Calculated properties

Crystal; Case; Method; Force pulling the O back (at 6.48 fs) [eV/Å]; Force pulling the O back (at 14.29 fs) [eV/Å]; Force pulling the O back (at 25.42 fs) [eV/Å]; Force pulling the O back (at 41.81 fs) [eV/Å]; Force pulling the O back (at 60.58 fs) [eV/Å]
Ru(0001), with a quarter layer of O in hcp hollows (2×2); recoil ejection of O from the surface, kick 50° from the outward normal at a random open azimuth to the O atom, which has 3 O-Ru bonds to the surface and is outermost, 1.01 nm² cell at 0 K, one trajectory after a recoil of 13.49 eV; r²SCAN molecular dynamics; 3.59; 3.72; 1.79; 0.42; 0.09